First-principles data

ordered Cd0.5Zn0.5O [#122] by r²SCAN+rVV10 => magnetic moment per atom 0.00 μB/atom
Al2O6W [#136] by r2SCAN meta-GGA => magnetic moment per atom 0.00 μB/atom
ZrBeP2 [I-42d] by r2SCAN meta-GGA => magnetic moment per atom 0.00 μB/atom
WO2F [P3121] by r2SCAN meta-GGA => magnetic moment per atom 0.00 μB/atom